Calculated properties

Q: What does GGA-PBEsol give for AgMgSe₂O₆ [C2/m]?
A: The electronic density of states near the Fermi level (within about 0.4 eV) is 0.210 states/eV per atom.